Calculations on Si$_3$C$_2$Ge (No. 119) with LDA yield a N(E) within ~0.2 eV of E$_F$ of 0.200 states/eV per atom.
Calculations on Mo$_3$B$_2$ (No. 127) with r²SCAN yield a N(E) within ~0.2 eV of E$_F$ of 0.507 states/eV per atom.
With PBEsol, we obtain for Cd$_4$S$_3$Te(11$\bar{2}$0) surface (No. 166) (5.8 Å film) a N(E) within ~0.2 eV of E$_F$ of 0.417 states/eV per atom.
With LDA, we obtain for a (100) film of RuCo2 (about 9 Å thick ({10-12} on the underlying hexagonal axes), with Al for the outermost Co) a N(E) within ~0.2 eV of E$_F$ of 1.299 states/eV per atom, a spin polarization near E$_F$ of -0.72 % and a highest spin moment of any atom of 1.012 μ_B.
Calculations on Nb2MnSi6 (C222) with PBE yield a N(E) within ~0.2 eV of E$_F$ of 0.270 states/eV per atom, a spin polarization near E$_F$ of -51.19 % and a highest spin moment of any atom of 0.977 μ_B.
With RPBE, we obtain for Zr$_2$Si(101) surface (No. 140) (6.2 Å film) a N(E) within ~0.2 eV of E$_F$ of 1.032 states/eV per atom.
Calculations on MnFe$_2$Co(110) surface (No. 99) (7.9 Å film) with PBEsol yield a N(E) within ~0.2 eV of E$_F$ of 1.224 states/eV per atom, a spin polarization near E$_F$ of 12.78 % and a highest spin moment of any atom of 2.953 μ_B.
Calculations on TaNb$_4$Ru$_5$ (No. 12) with r²SCAN yield a N(E) within ~0.2 eV of E$_F$ of 0.668 states/eV per atom.
Calculations on a film with its surfaces parallel to the (100) planes of NbMo (about 8 Å thick, with Re for the outermost Mo) with WC (remark: doubtful) yield a N(E) within ~0.2 eV of E$_F$ of 0.953 states/eV per atom.
With PBE, we obtain for LuNi$_2$B$_2$C(100) surface (No. 139) (6.9 Å film) a N(E) within ~0.2 eV of E$_F$ of 0.499 states/eV per atom.
Calculations on alpha-MnTe(10$\bar{1}$0) surface (No. 194) (3.7 Å film) with LDA (remark: not the ground state) yield a N(E) within ~0.2 eV of E$_F$ of 0.861 states/eV per atom, a spin polarization near E$_F$ of 6.82 % and a highest spin moment of any atom of 4.127 μ_B.
With PBE+D3(BJ), we obtain for a 2D form of 3R-NbS$_2$ (No. 160) (1 layer) a N(E) within ~0.2 eV of E$_F$ of 0.860 states/eV per atom.